DFT results

| Compound | Symmetry | System | Method | Result |
|---|---|---|---|---|
| chromium(II,III) fluoride | C2/c, #15 | substitutional Mo on the Cr site (6-fold site), 1-in-8 replacement | r2SCAN meta-GGA | net spin magnetic moment per cell 26 μB; largest atomic spin magnetic moment 3.713 μB |
| InGa<sub>2</sub>Al<sub>3</sub>N<sub>6</sub> | Pm, #6 | neutral vacant Al site (site 2 of 3), 24 atoms per supercell, pure elements as reference | GGA-PBEsol | energy of formation 8.95 eV |